Computed values

r²SCAN+rVV10 and r²SCAN run on ordered Mg0.5Cd0.5Se0.5S0.5 (space group R3m) (remark: signs depend on the cell's orientation) finished: e15 coefficient = 0.12 C/m², e22 coefficient = 0.22 C/m², e31 coefficient = 0.16 C/m², e33 coefficient = -0.34 C/m²
DFT (r2SCAN) run on NaBaP3O6N3H3 (space group C2/m) finished: highest infrared-active longitudinal optical mode frequency = 3453 cm^-1